DFT results

With transition-state theory on rev-vdW-DF2//r²SCAN+rVV10, we obtain for tricarbonyl(1,3-cyclohexadiene)ruthenium adsorbed on a full inhibitor layer of acetic acid (bound by AcOH → C2H3O2* + ½ H2; 5.6 per nm²) on bare TiN(100) (1.78 nm² cell, gas at 10 Pa) (remark: not checked against measurements; its electronic state is in doubt; with estimated vibrations) a log10 of the equilibrium fractional coverage by the intact molecule, ignoring reactions (250 °C) of -12.2.
With PBE0-D3(BJ)/SMD//B3LYP-D4, we obtain for the aqueous cleavage of the Si-O bond of Si(OSiH3)2(OH)-OSiH3 (a cluster model of SiO2) by water (helped by NH4⁺) (3 further explicit waters, etchant at 1 mol/L, associative path) (remark: this method missed its lab check; the change with temperature is unreliable) a log10 of the Eyring rate per bond in s⁻¹ (80 °C, 1 mol/L of etchant) of -1.7.
Calculations on RhO(hfac)(ads) on Rh(111) (hfac: hexafluoroacetylacetonate) with r²SCAN+rVV10//rev-vdW-DF2 (remark: the same calculation in rev-vdW-DF2 missed its lab check; the slab's lower magnetic state isn't used) yield a formation energy (against Rh(s), H2O(g), CH4(g), HF(g) and H2(g)) of 10.05 eV.
Calculations on the gas-phase dissociative electron attachment e⁻ + ZrCpCl3 → ZrCl3 + Cp⁻ with PBE0-D3(BJ)//ωB97X-D3(BJ) (remark: not checked against measurements) yield a thermochemical threshold energy at 0 K of 2.44 eV.
With r²SCAN + Boltzmann transport, we obtain for D022 tantalum trialuminide in I4/mmm, no. 139 (TiAl3 prototype, Pearson symbol tI8) (remark: this method missed its lab check) an electron mean free path at 295 K, as ρλ over the phonon-limited resistivity (along a) of 28.3 nm, an electron mean free path at 295 K, as ρλ over the phonon-limited resistivity (along c) of 19.3 nm, a current-weighted electron mean free path at 295 K (along a) of 37.3 nm and a current-weighted electron mean free path at 295 K (along c) of 28.5 nm.
With ωB97X-D3(BJ), we obtain for gaseous SbO2⁻ (singlet, anion of: antimony dioxide) a Sb-O distance (center to ligand) of 1.838 Å and a O-Sb-O angle of 111 degrees.
Calculations on an O atom (in Cl2HMoO2; bonded to Mo, and to Si of the surface) of reacted MoO2Cl2 (turned into Cl2HMoO2 (with H from the slab, on Si)) on Si(110) with a full monolayer of H, one bound to each top Si atom (at a coverage of 0.80/nm²) with r²SCAN on r²SCAN+rVV10 geometries (remark: other products may be lower; less sure, as electrons probably drifted into a level that the hole pulls down) yield a Bader charge of O (with the core hole, counting its charge) of -0.83 e and an adsorbate's gain of Bader electrons with the core hole (which overstates the charge transfer) of 0.20.
Calculations on a fluorine interstitial defect in Al3N4Y in Cm, no. 8 (chemically ordered alloy) with r²SCAN (remark: the spin is unsure; a lower state may be missing; the guest may have taken a host atom's site) yield a unpaired electrons (charge +2) of 1, a unpaired electrons (charge +1) of 0.0 and a local moment on the F atom (charge +2, in its PAW sphere) of 0.00 μB.
Calculations on a vacancy of Zr in HfZrO4 in Pc (net spin 1 μB at charge -3 and 0 μB at charge -4, in a metastable form at charge -4) with HSE06 (remark: one charge is never the lowest (negative U); such energies were too low in their lab check) yield a vertical emission energy if radiative (electron capture at charge -3) of 2.09 eV and a vertical photoionization energy (electron release from charge -4) of 5.16 eV.
Calculations on the etch step (*O)2SiF(OH) + H2O(g) → (*O)SiF(OH)2 + *OH (H2O breaking the Si-O back bond) on α-quartz SiO2(0001) with 9.7 OH per nm², all in geminal Si(OH)2 pairs (1.44 nm² surface cell) with ωB97M-V//r²SCAN+rVV10 (remark: r2SCAN+rVV10 missed its lab check on barriers; a higher saddle may lie on the way) yield an activation barrier (from the adsorbed state) of 1.62 eV, a transition-state energy (relative to the separated reactants) of 1.10 eV and a reverse barrier of 1.17 eV.
Calculations on the reaction Si2H6(g) → SiH3* + SiH3* (dissociative adsorption; SiH3 goes to the Si atom and SiH3 to the Ga atom) at the two atoms of one dimer (bare Si and bare Ga) on otherwise H-passivated Si(001)-2×1 surface (2.36 nm² surface cell) with RPBE//r²SCAN+rVV10 (remark: not checked against measurements) yield an adsorption energy before reaction (negative if bound) of 0.12 eV and a reaction energy (from the separated reactants to the product) of -0.78 eV.
Calculations on an intermediate of the gas-phase ligand exchange Ir(acac)(CO)2 + AlCl3 → IrCl(CO)2 + Al(acac)Cl2 (singlet, with both the old and the new bonds; acac: acetylacetonate) with ωB97X-D3(BJ) yield an entropy at 298 K and 1 bar relative to the separated reactants of -175.4 J/(mol K) and a total Hirshfeld charge on the first reactant's atoms of 0.27 e.